Calculated properties

According to optB88-vdW//r2SCAN+rVV10, the reaction Ru(tmm)(CO)3 → Ru(tmm)(CO)2* + CO* (Ru(tmm)(CO)3 = tricarbonyl(trimethylenemethane)ruthenium) at a full inhibitor layer of 2,2,6,6-tetramethyl-3,5-heptanedione (enol) (bound by Hthd → C11H19O2* + ½ H2; 1.3 per nm²), less one molecule per cell, on bare Cu(111) (1.48 nm² cell) (remark: not checked against measurements; the inhibitors move aside, over an unknown barrier) has a reaction energy from the separated reactants to the adsorbed products of -1.30 eV.
At the DFT-r2SCAN level, wurtzite Al0.67Sc0.33N with O on 6.25% of the anion sites and compensating vacancies on 2.08% of the cation sites (stress-free, one quasi-random Al31Sc16N45O3 cell, single domain) (remark: not checked against measurements) shows a piezoelectric tensor element e33 of 2.27 C/m2, a piezoelectric tensor element e31 of -0.64 C/m2, a piezoelectric tensor element e15 of -0.23 C/m2 and an e31,f piezoelectric coefficient of a substrate-clamped film of -1.97 C/m2.
At the collision theory for hard spheres 5 Å across level, the gas-phase ligand exchange Al(CH3)2Cl + AlCl3 → Al(CH3)Cl2 + Al(CH3)Cl2 (remark: not checked against measurements; no saddle was found, and the real rate may be far lower) shows an upper bound on log10(k_∞/cm³ molecule⁻¹ s⁻¹) at 100 °C of -9.5, an upper bound on log10(k_∞/cm³ molecule⁻¹ s⁻¹) at 200 °C of -9.5, an upper bound on log10(k_∞/cm³ molecule⁻¹ s⁻¹) at 300 °C of -9.4 and an upper bound on log10(k_∞/cm³ molecule⁻¹ s⁻¹) at 400 °C of -9.4.
According to harmonic transition-state theory on r2SCAN+rVV10//rev-vdW-DF2, the dissociation of adsorbed SiI3CH2CHCH2 into adsorbed CH2CHCH2 and SiI3 on the Si-terminated NiSi2(111) surface (remark: the same calculation in rev-vdW-DF2 missed its lab check on barriers; only an estimate, as no saddle converged) has a log10 of the forward rate constant in s⁻¹ at 200 °C of 0.1, a log10 of the forward rate constant in s⁻¹ at 300 °C of 2.7, a log10 of the forward rate constant in s⁻¹ at 400 °C of 4.5, a log10 of the reverse rate coefficient in s⁻¹ per surface site at 300 °C, for unit coverages of the reacting species of -3.7 and a reactive sticking coefficient at 300 °C (log10) of -5.1.
At the LAK on r2SCAN geometries level, an O vacancy (charge +1; the missing O was bonded to 2 In and 2 Zn; nearest metals In at 2.0 Å, Zn at 2.1 Å, Zn at 2.3 Å, In at 2.8 Å and Zn at 3.2 Å) in a-In–Ga–Zn–O with cation ratio In:Ga:Zn = 1:3:2 (remark: not checked against measurements; a learned potential made the glass; this form is never the stable one in HSE06) shows an overall ESR hyperfine broadening from In, Ga and H nuclei (standard deviation σ) of 372.2 mT, a standard deviation of the full EPR spectrum due to In, Ga and H hyperfine splittings excluding the largest-contributing nucleus of 6.9 mT and a PR_spin (fraction of cell, ≈170 atoms) of 0.040.
At the optB88-vdW//rev-vdW-DF2 level, the reaction Mo((CH3)3CN)2(N(CH3)2)N* → Mo((CH3)3CN)2(N(CH3)2)* + N* on Mo/N-terminated β-Mo2N(001) (remark: the same calculation in rev-vdW-DF2 missed its lab check; the program warned about an electronic state) shows a transition-state energy relative to the adsorbed reactant of 0.94 eV.
At the ωB97M-V/SMD//B3LYP-D4 level, the aqueous cleavage of the Si-O bond of Si(OH)3-OH by HCl (3 further explicit waters, etchant at 1 mol/L, its parts already together, associative path) (remark: this method missed its lab check) shows an electronic energy ΔE of the prereaction complex referenced to the free reactants of -47.6 kJ mol⁻¹, an electronic energy of the first transition structure (Si–Cl formation accompanied by 2 H transfers) measured from the reactants at infinite separation of -3.0 kJ mol⁻¹, an electronic energy of the adduct intermediate relative to the separated reactants of -7.5 kJ mol⁻¹, an E_el(TS2, Si–O cleavage) − E_el(separated reactants) of 12.2 kJ mol⁻¹ and an electronic energy of the product complex relative to the isolated reactants of -12.3 kJ mol⁻¹.
According to r2SCAN+rVV10, the etch step F2(g) → F (on 1 S) + F (on 3 Mo) (F2 breaking its F-F bond) on monolayer MoS2, with one top S in 16 missing (1.40 nm² cell) has a ZPE correction to the reaction energy (separated reactants → product) of 0.03 eV.
At the DFT-HSE06 level, interstitial Zn (Zn_i) in ceria (CeO2) (remark: a lower state may be missing; this method missed its lab check on levels) shows a ZPL energy for hole capture by the +1 charge state of 3.07 eV, a reorganization energy for hole capture by the q = +1 defect of 0.81 eV, a mean phonon energy ħω for hole capture at q = +1 of 65 meV, a lower limit of the Huang-Rhys parameter for hole capture at q = +1 of 12.5, a classical barrier height E_b for nonradiative h⁺ capture at q = +1 of 1.58 eV and a PL peak position for radiative hole capture by the +1 charge state of 2.26 eV.
At the transition-state theory on r2SCAN-D4//PBE0-D3(BJ) level, the gas-phase reaction NbF5 + H2O → NbF4(OH) + HF (remark: not checked against measurements; the saddle lies below the separated products; the barrier from the reactants' complex may be much higher) shows a log10 k_eff (s⁻¹) per molecule at 100 Pa co-reactant pressure and 200 °C of 2.4, a log10 k_eff (s⁻¹) per molecule at 100 Pa co-reactant pressure and 300 °C of 2.5 and a log10 k_eff (s⁻¹) per molecule at 100 Pa co-reactant pressure and 400 °C of 2.6.
At the rev-vdW-DF2 level, the reaction Mo((CH3)3CN)(N(CH3)2)2* → Mo((CH3)3CN)(N(CH3)2)* + N(CH3)2* on Mo(111) (remark: this method puts whole depositions too far uphill) shows a reaction energy with each species adsorbed separately of -0.66 eV.
According to ωB97M-V without VV10//ωB97X-D3(BJ), gaseous TeH(vinyl) (name: hydrido(vinyl)tellurium) has a net dipole moment of 0.80 D.
At the LAK on r2SCAN geometries level, a Ga atom (bonded to 4 O; 3.75 Å from the defect) at an O vacancy holding two H (charge +2; as one H on metal and a hydroxyl; the missing O was bonded to 2 In and 1 Zn; nearest metals In at 1.9 Å, Zn at 2.3 Å, In at 2.6 Å, Ga at 2.9 Å and Ga at 3.3 Å) in a-In–Ga–Zn–O with cation ratio In:Ga:Zn = 3:2:1 (remark: such values missed their lab check; a learned potential made the glass) shows a C_Q(⁷¹Ga) of 29.3 MHz.
At the rev-vdW-DF2//PBE0-D3(BJ) level, the gas-phase reaction cyclo[C(C(CH2)(CH3))CHCHC(CH3)CHCH] → cyclo[C(C(CH2)(CH3))CHCHC(CH2)CHCH] + H (remark: not checked against measurements) shows a molar reaction enthalpy at 298 K of 360.0 kJ mol⁻¹.
According to DFT-PBEsol, the band of the symmetric Si-H stretch of SiH2 bonded to Si (one mode per cell) at the reacting site after the step Si2H6(g) → Si2H5* + H* (at the two atoms of one dimer (bare Si and bare Si)) on clean Si0.75Ge0.25(001)-2×1 (slab model with a cell area of 2.4 nm²) (remark: the product may have lower forms) has a vibrational frequency in the harmonic approximation of 2079 cm^-1.
According to PBE0-D3(BJ)//ωB97X-D3(BJ), the gas-phase DEA reaction XeF4 + e⁻ → XeF3 + F⁻ (remark: not checked against measurements) has a thermochemical threshold at 0 K of -1.06 eV.